Simulation summary

* La_Hf–V_O complex at the head-to-tail 90° (011) domain wall in orthorhombic Pca21 HfO2, a twin that exchanges b and c, by the operation (a,c,b), charge +1, defect at (0, 0, 0) and (0.25, -0.25, -0.25) of the non-polar parent's cell, 3-fold O site, one defect per 74 Å² of wall, wall moving with oxygen staying in its cation tetrahedron: r²SCAN on r²SCAN+rVV10 geometries (remark: not checked against measurements) barrier for the same area of wall without the defect 0.064 eV